Computed values

BLYP run on LaMn2Si2 [I4/mmm, no. 139], (101) facet, 3.7-Å-thick slab finished: total magnetic moment per atom = 1.2 μ_B/atom
LDA run on MnZn [Pm-3m, no. 221], (110) facet, 4.2-Å-thick slab (remark: not the ground state) finished: total magnetic moment per atom = 1.4 μ_B/atom
PBEsol run on Li6VCl8 [Fm-3m, no. 225] finished: total magnetic moment per atom = 0.2 μ_B/atom
PBEsol run on CaCoNiAs2 [I-4m2, no. 119], (100) facet, 8.0-Å-thick slab (remark: doubtful) finished: total magnetic moment per atom = 0.0 μ_B/atom
PBEsol run on MgFeF4 [Cmmm, no. 65], (100) facet, 13.4-Å-thick slab finished: total magnetic moment per atom = 0.7 μ_B/atom
PBEsol run on Al2MnCu [P4/mmm, no. 123], (110) facet, 4.0-Å-thick slab finished: total magnetic moment per atom = 0.8 μ_B/atom
HSE06 run on FeTaO4 (iron(III) tantalate) [Cmcm, no. 63] finished: total magnetic moment per atom = 0.8 μ_B/atom
PBEsol run on TiReFeCo [P4mm, no. 99] finished: total magnetic moment per atom = 0.6 μ_B/atom
r2SCAN run on As2CrO6 [P-31m, no. 162] finished: total magnetic moment per atom = 0.4 μ_B/atom
LDA run on tetragonal iron(II) telluride, nanosheet, 2 layers thick finished: total magnetic moment per atom = 1.0 μ_B/atom
PBEsol run on Co (cobalt), (0001) slab, approximately 14 Å thick finished: total magnetic moment per atom = 1.6 μ_B/atom
PBE run on MnTiP2 [P-3m1, no. 164] finished: total magnetic moment per atom = 0.6 μ_B/atom
PBEsol run on CoAl3 [R-3m, no. 166], (11-20) facet, 5.6-Å-thick slab finished: total magnetic moment per atom = 0.2 μ_B/atom
PBE run on Sc2V [P-6m2, no. 187], (11-20) facet, 7.0-Å-thick slab finished: total magnetic moment per atom = 0.6 μ_B/atom
PBE run on CrSb2 [Pnnm], (010) surface, 10.3 Å film (remark: not the ground state) finished: total magnetic moment per atom = 1.1 μ_B/atom
r2SCAN run on rhombohedral BFO [R3c, no. 161] (remark: not the ground state) finished: total magnetic moment per atom = 1.0 μ_B/atom; vs measured: BiFeO3 (perovskite): saturation moment per atom = 0.01 μB (in a saturating field, 5 K, weak ferromagnetism of canted antiferromagnet, epitaxial film, SQUID magnetometry)